Ca3Tl5 (Cmcm, No. 63) | DFT (r2SCAN) | C44 7.0 GPa | C55 18.6 GPa | C66 21.1 GPa
Ag3Zn3Al (P63/m) | DFT (r2SCAN) | C11 146 GPa | C12 81.7 GPa | C13 83.4 GPa | C33 163 GPa | C44 39.4 GPa
Sr2Pb (Pnma, No. 62) | DFT (r2SCAN) | C44 14.5 GPa | C55 14.6 GPa | C66 22.7 GPa
HfPdSi (Pnma, No. 62) | DFT (r2SCAN) | C11 285 GPa | C12 133 GPa | C13 108 GPa | C22 274 GPa | C23 130 GPa | C33 332 GPa
La2(HPO3)3·2H2O (P-1) | DFT (r2SCAN) | C11 56.3 GPa | C12 31.1 GPa | C13 32.5 GPa | C22 72.6 GPa | C23 38.2 GPa | C33 84.4 GPa
CuIn5Te8 (C2, No. 5) | r2SCAN+rVV10 | C44 22.2 GPa | C55 9.4 GPa | C66 21.9 GPa | C15 0.2 GPa | C25 0.0 GPa | C35 -0.5 GPa
PtAu5 (C2/m, No. 12) | DFT (r2SCAN) | C11 221 GPa | C12 150 GPa | C13 152 GPa | C22 180 GPa | C23 162 GPa | C33 201 GPa
Ba3SrSb2O9 (P-1, No. 2) | DFT (r2SCAN) | C24 7.3 GPa | C25 3.0 GPa | C26 -1.2 GPa | C34 -1.0 GPa | C35 -7.2 GPa | C36 1.8 GPa